RPBE predicts that CaAg₂ (Imma) (remark: not checked against measurements) has a ballistic conductance per unit area across the (111) plane of 0.510 ×10¹⁵ S/m² and a direction-averaged specific Sharvin conductance of 0.477 ×10¹⁵ S/m².